Calculated properties

Crystal	Space group	Functional	Result	experiment
MgSb2O6	P42/mnm	r2SCAN	density ρ 5.987 g/cm^3; average nearest-neighbor distance ⟨dNN⟩ 1.991 Å; unit-cell edge length a 4.668 Å; unit cell dimension c 9.264 Å; mean bond length at the Sb site for 6-fold coordination 1.989 Å	density 5.7 g/cm³ (bystromite, natural mineral), a = 4.63, c = 9.21 Å (trirutile)
HfPbSi₄N₈	P1	PBE	density ρ 6.297 g/cm^3; average nearest-neighbor distance ⟨dNN⟩ 1.783 Å; unit-cell edge length a 5.825 Å; b 5.857 Å; unit cell dimension c 5.911 Å; mean bond length at the Pb site for 4-fold coordination 2.143 Å	-
Ta2Ga3Ag3	P-4m2	PBE	density ρ 10.86 g/cm^3; average nearest-neighbor distance ⟨dNN⟩ 2.801 Å; unit-cell edge length a 4.562 Å; unit cell dimension c 6.574 Å; mean bond length at the Ga site for 12-fold coordination 2.946 Å; mean bond length at the Ag site for 12-fold coordination 2.953 Å	-
ScGaO₃	R32	PBEsol	density ρ 5.081 g/cm^3; average nearest-neighbor distance ⟨dNN⟩ 1.992 Å; unit-cell edge length a 5.145 Å; unit cell dimension c 13.91 Å; mean bond length at the Sc site for 6-fold coordination 2.107 Å	-
Ca2TeSe	P4/mmm	PBEsol	density ρ 4.185 g/cm^3; average nearest-neighbor distance ⟨dNN⟩ 3.052 Å; mean bond length at the Te site for 6-fold coordination 3.052 Å; mean bond length at the Se site for 6-fold coordination 3.052 Å	-
ordered NaO₃I₀.₅Br₀.₅	P2₁	PBEsol	density ρ 3.788 g/cm^3; average nearest-neighbor distance ⟨dNN⟩ 1.879 Å; unit-cell edge length a 6.731 Å; b 6.725 Å; unit cell dimension c 6.756 Å; conventional-cell β 90.57 deg	-
ordered Mg₀.₅Zn₀.₅I₂	P2/m	rev-vdW-DF2	density ρ 4.998 g/cm^3; average nearest-neighbor distance ⟨dNN⟩ 2.881 Å; mean bond length at the Mg site for 6-fold coordination 2.913 Å; mean bond length at the Zn site for 6-fold coordination 2.872 Å	-
ordered HgSe₀.₂₅S₀.₇₅	Pmm2	PBEsol	density ρ 7.697 g/cm^3; average nearest-neighbor distance ⟨dNN⟩ 2.563 Å; unit-cell edge length a 4.206 Å; b 8.423 Å; unit cell dimension c 5.954 Å; mean bond length at the S site for 4-fold coordination 2.555 Å	-
In₂ScGaO₆	R3	PBEsol	density ρ 6.314 g/cm^3; average nearest-neighbor distance ⟨dNN⟩ 2.024 Å; unit-cell edge length a 5.324 Å; unit cell dimension c 14.15 Å; mean bond length at the Sc site for 6-fold coordination 2.118 Å; mean bond length at the Ga site for 6-fold coordination 2.020 Å	-
Rh₃Ir	Pmm2	PBE	density ρ 14.65 g/cm^3; average nearest-neighbor distance ⟨dNN⟩ 2.705 Å; unit-cell edge length a 2.730 Å; b 4.400 Å; unit cell dimension c 4.727 Å; mean bond length at the Rh site for 12-fold coordination 2.718 Å	-
Al₅Ga₇C₃	P1	PBE	density ρ 3.692 g/cm^3; average nearest-neighbor distance ⟨dNN⟩ 2.094 Å; unit-cell edge length a 7.343 Å; b 7.349 Å; unit cell dimension c 7.358 Å; avg. NN distance (Ga) 2.283 Å	-
Li4SiCPN3	Amm2	PBEsol	density ρ 1.444 g/cm^3; average nearest-neighbor distance ⟨dNN⟩ 1.718 Å; unit-cell edge length a 5.742 Å; b 5.998 Å; unit cell dimension c 9.406 Å; avg. NN distance (C) 1.232 Å	-
LuSc₇Te	P-6	r2SCAN	density ρ 4.580 g/cm^3; average nearest-neighbor distance ⟨dNN⟩ 3.060 Å; unit-cell edge length a 8.527 Å; unit cell dimension c 3.554 Å; mean bond length at the Lu site for 11-fold coordination 3.250 Å; mean bond length at the Sc site for 11-fold coordination 3.292 Å	-
Pr₂SnGe₂	P4/mbm	PBEsol	density ρ 7.636 g/cm^3; average nearest-neighbor distance ⟨dNN⟩ 2.804 Å; unit-cell edge length a 7.394 Å; unit cell dimension c 4.342 Å; mean bond length at the Sn site for 4-fold coordination 2.945 Å	-
CdMg₅O₆	R3	PBEsol	density ρ 3.647 g/cm^3; average nearest-neighbor distance ⟨dNN⟩ 1.989 Å; unit-cell edge length a 5.781 Å; unit cell dimension c 15.57 Å; mean bond length at the Mg site for 4-fold coordination 1.984 Å	-
ZrHfTiGeO8	Pm	r2SCAN	density ρ 3.911 g/cm^3; average nearest-neighbor distance ⟨dNN⟩ 1.858 Å; unit-cell edge length a 6.217 Å; b 3.873 Å; unit cell dimension c 9.138 Å; conventional-cell β 90.14 deg	-
Si₇C	P-43m	r2SCAN	density ρ 2.508 g/cm^3; average nearest-neighbor distance ⟨dNN⟩ 2.130 Å; unit-cell edge length a 5.169 Å; mean bond length at the C site for 4-fold coordination 2.015 Å; mean bond length at the Si site for 4-fold coordination 2.279 Å	-
Mg3HgZn4S8	R3m	r2SCAN	density ρ 3.834 g/cm^3; average nearest-neighbor distance ⟨dNN⟩ 2.367 Å; unit-cell edge length a 7.831 Å; unit cell dimension c 19.36 Å; mean bond length at the Hg site for 4-fold coordination 2.526 Å; mean bond length at the Mg site for 4-fold coordination 2.422 Å	-
Sn2Ge3Se2TeS2	Cm	PBEsol	density ρ 5.482 g/cm^3; average nearest-neighbor distance ⟨dNN⟩ 2.612 Å; unit-cell edge length a 20.88 Å; b 4.034 Å; unit cell dimension c 5.966 Å; conventional-cell β 103.9 deg	-
ordered AgGaSe₁.₅S₀.₅	C2	PBEsol	density ρ 5.561 g/cm^3; average nearest-neighbor distance ⟨dNN⟩ 2.389 Å; unit-cell edge length a 12.32 Å; b 5.906 Å; unit cell dimension c 5.792 Å; conventional-cell β 117.9 deg	-
ordered Cs₀.₂₅K₀.₇₅AgO	Imm2	PBEsol	density ρ 4.499 g/cm^3; average nearest-neighbor distance ⟨dNN⟩ 2.258 Å; unit-cell edge length a 5.722 Å; b 9.909 Å; unit cell dimension c 9.707 Å; mean bond length at the Cs site for 4-fold coordination 2.883 Å	-
NaAgLi₂S₂	P-4m2	PBE	density ρ 3.052 g/cm^3; average nearest-neighbor distance ⟨dNN⟩ 2.636 Å; mean bond length at the Na site for 4-fold coordination 2.664 Å; mean bond length at the Ag site for 4-fold coordination 2.622 Å	-
ordered Hf₀.₇₅Ti₀.₂₅O₂	P-43m	PBE	density ρ 9.067 g/cm^3; average nearest-neighbor distance ⟨dNN⟩ 2.004 Å; unit-cell edge length a 5.069 Å; mean bond length at the Hf site for 8-fold coordination 2.211 Å	-
LiAg3	Fm-3m	PBEsol	density ρ 8.469 g/cm^3; average nearest-neighbor distance ⟨dNN⟩ 2.761 Å; unit-cell edge length a 6.376 Å; mean bond length at the Li site for 8-fold coordination 2.761 Å; mean bond length at the Ag site for 8-fold coordination 2.761 Å	-
ordered In₀.₅Ga₀.₂₅Al₀.₂₅Sb₀.₂₅As₀.₇₅	Pmm2	PBEsol	density ρ 5.210 g/cm^3; average nearest-neighbor distance ⟨dNN⟩ 2.543 Å; unit-cell edge length a 4.248 Å; b 8.454 Å; unit cell dimension c 5.971 Å; mean bond length at the Sb site for 4-fold coordination 2.692 Å	-
HfSnGe2Si2N8	P1	PBEsol	density ρ 6.217 g/cm^3; average nearest-neighbor distance ⟨dNN⟩ 1.799 Å; unit-cell edge length a 5.789 Å; b 5.833 Å; unit cell dimension c 6.042 Å; mean bond length at the Sn site for 4-fold coordination 2.023 Å	-
YFeNi₂Pt₂	Amm2	PBEsol	density ρ 11.94 g/cm^3; average nearest-neighbor distance ⟨dNN⟩ 2.506 Å; unit-cell edge length a 4.005 Å; b 5.325 Å; unit cell dimension c 8.509 Å; mean bond length at the Ni site for 6-fold coordination 2.449 Å	-
CsRbF2	P4/mmm	PBEsol	density ρ 4.355 g/cm^3; average nearest-neighbor distance ⟨dNN⟩ 2.899 Å; mean bond length at the Rb site for 6-fold coordination 2.902 Å; mean bond length at the Cs site for 6-fold coordination 2.902 Å	-
Sc₃GaO₆	R3	PBE	density ρ 4.343 g/cm^3; average nearest-neighbor distance ⟨dNN⟩ 2.029 Å; unit-cell edge length a 5.297 Å; unit cell dimension c 14.19 Å; mean bond length at the Sc site for 6-fold coordination 2.141 Å; mean bond length at the Ga site for 6-fold coordination 2.058 Å	-
α-iron(II) sulphate	Cmcm	PBE	density ρ 3.498 g/cm^3; average nearest-neighbor distance ⟨dNN⟩ 1.577 Å; unit-cell edge length a 5.298 Å; b 8.105 Å; unit cell dimension c 6.717 Å; mean bond length at the Fe site for 6-fold coordination 2.160 Å	density 3.65 g/cm³ (α, CrVO4 type, powder, X-ray density)
Ir₃PtAg₄	P-6m2	PBE	density ρ 15.55 g/cm^3; average nearest-neighbor distance ⟨dNN⟩ 2.754 Å; unit-cell edge length a 5.524 Å; unit cell dimension c 4.862 Å; mean bond length at the Ir site for 12-fold coordination 2.834 Å; mean bond length at the Pt site for 12-fold coordination 2.837 Å	-
ScIn3O6	R32	PBEsol	density ρ 6.447 g/cm^3; average nearest-neighbor distance ⟨dNN⟩ 2.104 Å; unit-cell edge length a 5.462 Å; unit cell dimension c 29.03 Å; mean bond length at the Sc site for 6-fold coordination 2.131 Å	-